Computed values

Compound; Space group; System; Functional; Result
beta-TaON; -; W_Ta defect; r²SCAN with HSE06 band edges; free-to-bound emission linewidth at 300 K (hole capture in charge state 0) 0.45 eV
LiTa3O8; C2/c; Ti_Ta defect, frac. coords [0.24, 0.09, 0.75], Wyckoff symbol 8f; r²SCAN with HSE06 band edges; 300 K emission peak width (FWHM) for capture of a CBM electron by the 0 charge state 0.67 eV